DFT results

Ir1 K2 O4 in C2/m, monoclinic was studied in BEEF-vdW (remark: doubtful: it includes the strain energy of another functional's geometry), where its formation energy equals -1.16 eV/atom. CaPb7Se8 in P4/mmm (far pair) was studied in SevenNet-l3i5 (machine-learned potential), where its interaction energy of the pair (negative for attraction) equals -0.021 eV. dinickel boride (Ni2B) in Fm-3m, cubic was studied in HSE, where its density of states within about 0.4 eV of the Fermi level equals 0.266 states/eV per atom. A (110) film of MgSc3In2 (about 8 Å thick) was studied in HSEsol, where its work function equals 4.10 eV. Within GGA-PBEsol, neutral Cu_Pd in Cu2 Pd1 in I4/mmm, tetragonal (Pd-rich case, periodic cell with 27 atoms) is found to have a formation energy of 0.50 eV. The (100) facet of Ca1 Co1 Ge2 Mn1 in I-4m2, tetragonal (3.9 Å thick layer) was studied in GAM, where its work function equals 3.54 eV. Fe_Ru (site 3 of 3) in Al6 Ni1 Ru5 in P4/mmm, tetragonal (site fraction 1/20) was studied in GGA-PBEsol, where its substitution energy equals 0.67 eV. Neutral V_Ru in K1 O3 Ru1 in R-3, rhombohedral (calculated in a cell of 70 atoms) was studied in HSE (remark: doubtful: the cells may differ in a second way, such as a distortion that only some of them made, so their differences needn't come from the stated change), where its density of states within about 0.4 eV of the Fermi level equals 0.177 states/eV per atom. The (100) surface of RbKSb2S4 in C2 (7.6 Å film) was studied in GGA-PBEsol, where its surface energy equals 0.17 J/m2. Within GGA-PBEsol, dipotassium pentaselenide (K2Se5) in C2/m, monoclinic is found to have a formation energy of -0.59 eV/atom. Within GGA-PBEsol, Pd2 Zn2 Zr1 in P4/mbm, tetragonal is found to have a lowest optical phonon at the zone centre (negative if imaginary) of 54.73 cm⁻¹. Within GGA-PBEsol, a neutral N vacancy in MgHf4InN2 in P-6m2 (32-atom cell) is found to have a density of states within about 0.4 eV of the Fermi level of 0.527 states/eV per atom. Ba1 Ca1 Li2 P2 in P-3m1, trigonal was studied in GGA-PBEsol, where its elastic constant C13 equals 28.70 GPa, its elastic constant C33 equals 72.73 GPa, its elastic constant C44 equals 37.89 GPa, its Poisson's ratio (Hill average) equals 0.203, its longitudinal speed of sound in a polycrystal equals 5.391 km/s and its transverse speed of sound in a polycrystal equals 3.289 km/s. The (100) facet of B4 Mn2 Mo1 in Immm, orthorhombic (4.5 Å thick layer) was studied in GGA-PBEsol, where its work function equals 4.99 eV. Ca3 Ni4 Si4 in I-43m, cubic was studied in optB86b-vdW, where its density of states within about 0.4 eV of the Fermi level equals 0.538 states/eV per atom. Neutral Si_Au in Au1 C2 Mn4 Si1 in P-6m2, hexagonal (32-atom cell, chemical potentials of the pure elements) was studied in PET-OMat-S (machine-learned potential), where its formation energy equals -0.17 eV. Within r²SCAN, Pt substituting for Ni (site 1 of 3) in Fe3Co4Ni5 in P2/m (1 in 10) is found to have a lattice constant a of 5.006 Å, a lattice constant b of 3.569 Å, a lattice constant c of 7.861 Å, a mean distance from the doped site to its 12 nearest neighbours of 2.559 Å and a change in volume per atom of 2.431 %. The (010) facet of Hg4 Mg1 Te5 in R3m, rhombohedral (4.6 Å thick layer) was studied in r2SCAN+D4 (remark: doubtful: it includes the strain energy of another functional's geometry), where its surface energy equals 0.23 J/m2. The (010) facet of Ir1 Ni5 in Cm, monoclinic (7.6 Å thick layer) was studied in GGA-PBEsol, where its mean distance to the nearest neighbour equals 2.396 Å, its distance between the film's outermost nuclei equals 6.284 Å and its shortest distance between two atoms equals 2.366 Å. The (010) facet of lead monosulfide (PbS) in P21/m, monoclinic (4.0 Å thick layer) was studied in GGA-PBEsol, where its mean distance to the nearest neighbour equals 2.776 Å, its distance between the film's outermost nuclei equals 1.796 Å and its shortest distance between two atoms equals 2.766 Å. Within HSE, Re_Mo in Mo1 Ni3 in P63/mmc, hexagonal (site fraction 1/6) is found to have a substitution energy of 0.57 eV. Ta substituting for Zr in 1T-ZrTe2 in P-3m1 (1 in 9) was studied in HSE06+D3(BJ) (remark: doubtful: it includes the strain energy of another functional's geometry), where its substitution energy equals 2.22 eV. Within r²SCAN, Mn_Pd in Ni1 Pd2 Te4 in C2/m, monoclinic (site fraction 1/8) is found to have a density of states within about 0.4 eV of the Fermi level of 0.556 states/eV per atom, a spin polarisation near the Fermi level of 2.15 %, a net spin moment of the cell of 3.474 μB and a largest spin moment on one atom of 4.080 μB. Within MACE-MPA-0 (machine-learned potential), the (111) surface of Cs2CeCl6 in Fm-3m (6.1 Å film) is found to have a surface energy of 0.05 J/m2. La1 O8 Pt2 Sc1 in P-1, triclinic was studied in r²SCAN (remark: doubtful: the cell and its end members may not have kept one structure), where its energy of mixing from LaPtO4 and ScPtO4 in the P-1 structure equals 37.31 meV/atom. Within r²SCAN, a neutral Al-on-Ni antisite in Pt3Ni2CuAl6 in Cmmm (24-atom cell) is found to have a density of states within about 0.4 eV of the Fermi level of 0.272 states/eV per atom. Ni1 Ru4 V3 in I4/mmm, tetragonal was studied in SevenNet-l3i5 (machine-learned potential) (remark: without LO-TO splitting), where its highest zone-center phonon frequency equals 299 cm-1. Within BLYP, Br_S in titanium monosulphide (TiS) in P-6m2, hexagonal (site fraction 1/18) (remark: doubtful: it includes the strain energy of another functional's geometry) is found to have a substitution energy of 2.27 eV. Sn1 Ti1 Zr1 in I4/mmm, tetragonal was studied in GGA-PBEsol, where its density of states within about 0.2 eV of the Fermi level equals 1.029 states/eV per atom, its spin polarisation near the Fermi level equals -7.85 %, its shear modulus (Hill average) equals 47.62 GPa, its Young's modulus (Hill average) equals 125.8 GPa, its elastic constant C11 equals 139.9 GPa and its elastic constant C12 equals 109.8 GPa. Mo8 Nb1 Ta2 in C2/m, monoclinic was studied in MVS, where its density of states within about 0.4 eV of the Fermi level equals 0.502 states/eV per atom. Within GGA-PBEsol, LaPdGa5 in P4/mmm is found to have a density of states within about 0.4 eV of the Fermi level of 0.416 states/eV per atom. Within HSEsol, the (100) surface of Fe13Si2 in C2/m (11.3 Å film) (remark: doubtful: it includes the strain energy of another functional's geometry) is found to have a surface energy of 2.35 J/m2.